crystal; case; theory; remark; Arrhenius activation energy of the reaction from the adsorbed state at 250 °C [eV]; lg(k/s⁻¹) for the reaction starting from the adsorbed state, 250 °C; base-10 logarithm of the reactive sticking coefficient, 250 °C
amorphous SiO₂ with 4.1 OH/nm²; "reaction O-H* + HfCp2Me2 → O-Hf(C5H5)2Me* + CH4 (HfCp2Me2 = bis(cyclopentadienyl)dimethylhafnium) at a full inhibitor layer of (dimethylamino)trimethylsilane (bound by SiMe3(NMe2) + H* → SiC3H9* + C2H7N; 2.8 per nm²), A = 1.45 nm², P = 10 Pa"; transition-state theory on optB88-vdW//r2SCAN+rVV10; "not checked against measurements; an upper limit; from a constrained structure, not a true saddle; one patch of a glass that a learned potential made; the slab has a lower form; the true top may be higher; with estimated vibrations"; 2.49; -12.0; -23.2